(100) face of bare copper, ordered monolayer of the phosphonic acid C10H6F17O3P (R-PO(OH)2 → RPO3H* + ½ H2, R = 1H,1H,2H,2H-perfluorodecyl), 3.16 molecules per square nanometre, with 1 in the computational cell by r2SCAN+rVV10 on rev-vdW-DF2 geometries (remark: not checked against measurements) -> average reaction energy per adsorbate (uncoated surface and gas as reference, negative = favourable) -2.62 eV, work function of the bare surface 4.66 eV
clean alpha-Al<sub>2</sub>O<sub>3</sub> (0001), ordered monolayer of the thiol C12H10S (R-SH → RS* + H*, R = biphenyl-4-yl, H* on a surface anion), 3.41 molecules per square nanometre, with 2 in the computational cell by r2SCAN+rVV10 on rev-vdW-DF2 geometries (remark: not checked against measurements) -> average reaction energy per adsorbate (uncoated surface and gas as reference, negative = favourable) -2.08 eV
clean (101) facet of anatase-phase TiO<sub>2</sub>, ordered monolayer of the thiol C11H22S (R-SH → RS* + H*, R = undec-10-enyl, H* on a surface anion), 3.45 molecules per square nanometre, with 2 in the computational cell by rev-vdW-DF2 (remark: not checked against measurements; protons moved, so the layer isn't quite the equation's product) -> average reaction energy per adsorbate (uncoated surface and gas as reference, negative = favourable) -1.55 eV, areal reaction energy ΔE/A (uncoated surface and gas as reference, ΔE < 0 favorable) -5.3 eV/nm²
bare monoclinic HfO<sub>2</sub>(-111) substrate, ordered monolayer of the thiol C11H22S (R-SH → RS* + H*, R = undec-10-enyl, H* on a surface anion), 2.29 molecules per square nanometre, with 1 in the computational cell by BEEF-vdW on rev-vdW-DF2 geometries (remark: not checked against measurements) -> average reaction energy per adsorbate (uncoated surface and gas as reference, negative = favourable) -1.72 eV